DFT results

1. Si5C3, free-standing 2D crystal: DFT (PBEsol) EA 3.70 eV
2. BiSbI6 (space group R3), free-standing 2D crystal, 1 layer thick: PBE+D3(BJ) cleaving energy 0.21 J/m^2
3. lanthanum hexaboride(110) slab (space group Pm-3m), 11.8-Å-thick slab: DFT (PBE) average DOS within approximately ±0.2 eV of the Fermi level 0.198 states/eV per atom
4. Ta6CN2 (space group P312), neutral interstitial N, 27-atom supercell, elemental reference states: DFT (LDA) energy of formation -1.08 eV
5. InGa3Al2N6 (space group P3m1): MS2 computed largest eigenvalue gap in the neighborhood of the Fermi level 1.163 eV, computed gap between the highest occupied and lowest unoccupied levels 1.163 eV
6. GeSi3 (space group C2): DFT (PBE) average volume per atom 19.2 Å³/atom
7. InSbSe3 (space group R3m), free-standing 2D crystal, 1 layer thick: PBE+D4 cleaving energy 0.39 J/m^2
8. AuInTe2(11-20) slab (space group P3m1), 9.1-Å-thick slab: DFT (PBEsol) EA 4.21 eV
9. monoclinic ZrO2 (space group P21/c), (001) surface, 5.2 Å film: DFT (r2SCAN) EA 3.00 eV [expt.: ZrO2 (phase not stated): electron affinity = 2.5 eV]
10. IrO2 (space group P42/mnm), (100) surface, 9.0 Å film: optB86b-vdW work function 6.47 eV
11. SrCaAsBr (space group P4/mmm): DFT (PBEsol) average volume per atom 28.4 Å³/atom
12. Be4Se3S (space group P-43m): BLYP computed energy gap 2.94 eV
13. CoPd(10-10) slab (space group P63/mmc), 4.6-Å-thick slab: MEAM (force field) specific surface energy 1.84 J/m^2
14. rhombohedral ZnIn2S4 (space group R3m), neutral S vacancy (next to 4 In), 28-atom cell: PBE+D3(BJ) computed largest eigenvalue gap in the neighborhood of the Fermi level 0.799 eV, computed gap between the highest occupied and lowest unoccupied levels 0.799 eV [expt.: undoped ZnIn2S4 (R3m): band gap = 2.86 eV (300 K, direct, allowed, optical)]
15. Ti2N2ClBr (space group Pmm2), free-standing 2D crystal, thickness of 3 layers: DFT (LDA) (remark: doubtful) VBM depth below vacuum 5.88 eV
16. sodium(0001) slab (space group P63/mmc), 12.4-Å-thick slab: DFT (PBEsol) work function 3.04 eV [expt.: Na (phase not stated): work function = 2.75 eV (polycrystal or average over low-index faces)]